DFT results

Rh(CH$_{2}$CHCH$_{2}$)$_{3}$ adsorbed on N-precovered Rh(111) with 3.8 N atoms per nm², surface cell area 1.57 nm² by r²SCAN+rVV10//rev-vdW-DF2 (remark: the same calculation in rev-vdW-DF2 missed its lab check on clean surfaces; it may split as it lands; the slab's lower magnetic state isn't used; it binds differently on the clean surface) → adsorption energy penalty vs. the clean surface (positive = weaker binding) 0.42 eV
CH3CH2I adsorbed on Ir(111) precovered with 3.1 acac per nm², 1.61 nm² cell, acac: acetylacetonate by optB88-vdW//rev-vdW-DF2 (remark: the same calculation in rev-vdW-DF2 missed its lab check on clean surfaces; the layer has a lower arrangement that the search missed; the search may have missed a lower arrangement of the layer; the clean surface's cell may differ in width; it binds differently on the clean surface) → adsorption energy penalty vs. the clean surface (positive = weaker binding) 0.63 eV